Calculated properties

Within DFT (r2SCAN), monoclinic Ca4Y4Mn2Fe3Zr3O24(010) surface (Cc, no. 9) is found to have a valence band maximum below the vacuum level of 4.89 eV.
Within DFT (r2SCAN), the (0001) surface plane of rhombohedral calcium ferrite (CaFe2O4) (R-3m, no. 166) is found to have a valence band maximum below the vacuum level of 5.53 eV.
Within DFT (r2SCAN), tetragonal Li2Be4SiP2(001) surface (I4/mmm, no. 139) is found to have a valence band maximum below the vacuum level of 2.64 eV.
Within r2SCAN+rVV10, monoclinic Cs8MoAs14S4(10-3) surface (C2, no. 5) is found to have a valence band maximum below the vacuum level of 3.13 eV.
Within r2SCAN+U, the (101) surface of AgFe2OF5 (Pmma) is found to have a valence band maximum below the vacuum level of 6.92 eV.
Within DFT (r2SCAN), cubic RaGeF6(110) surface (F-43m, no. 216) is found to have a valence band maximum below the vacuum level of 9.48 eV.
Within r2SCAN+rVV10, rhombohedral MgZnScAlSe5(11-20) surface (R3m, no. 160) is found to have a valence band maximum below the vacuum level of 4.74 eV.
Within DFT (r2SCAN), tetragonal BaMnO2(110) surface (I-42d, no. 122) is found to have a valence band maximum below the vacuum level of 2.18 eV.